ordered Cd0.5Zn0.5O [No. 156]; PBEsol; bulk elastic modulus 117 GPa
γ-InSe; PBE+D3; computed Eg (direct) 0.205 eV; vs experiment: smallest direct gap = 1.35 eV (rhombohedral)
ordered W0.5Mo0.5S2 [No. 187]; rev-vdW-DF2 (remark: without LO-TO splitting); ω_max(Γ) 460 cm⁻¹
AuGaO2 [No. 156]; PBE+U+D3(BJ) (remark: doubtful); DOS within ~0.2 eV of EF 0.320 states/eV per atom